Calculated properties

The (021) surface of GdV2O4 (Fddd) was studied in r2SCAN+U+rVV10 (remark: may be polar), where its surface energy per unit area equals 1.86 J/m².
The (100) face of Rb2Zn3F8 (C2/m) was studied in r2SCAN+rVV10, where its surface energy per unit area equals 0.38 J/m².
Within r2SCAN+rVV10, the (10-2) face of Bi4As3Se (Pm) is found to have a surface energy per unit area of 0.44 J/m².
The (111) face of Fe7Os (Im-3m) was studied in DFT (r2SCAN), where its surface energy per unit area equals 2.83 J/m².
Within DFT (r2SCAN), the (310) surface of Fe7Au (Im-3m) is found to have a surface energy per unit area of 2.11 J/m².
Within DFT (r2SCAN), the (112) face of TaBe8Sn7As16 (I-4) is found to have a surface energy per unit area of 0.84 J/m².
The (102) surface of MgB2O4 (P21/c) was studied in DFT (r2SCAN), where its surface energy per unit area equals 1.09 J/m².
The (20-1) face of CuAlTeS (Cc) was studied in DFT (r2SCAN), where its surface energy per unit area equals 0.46 J/m².
Within DFT (r2SCAN), the (10-10) face of Ti2CS (P63/mmc) is found to have a surface energy per unit area of 1.79 J/m².
Within DFT (r2SCAN), the (11-20) surface of TmZr5 (P-62m) is found to have a surface energy per unit area of 1.75 J/m².
The (001) face of MgAlCrS4 (Imma) was studied in DFT (r2SCAN), where its surface energy per unit area equals 0.71 J/m².
The (110) surface of Ag16Cd8GeSi7S32 (Cm) was studied in DFT (r2SCAN), where its surface energy per unit area equals 0.28 J/m².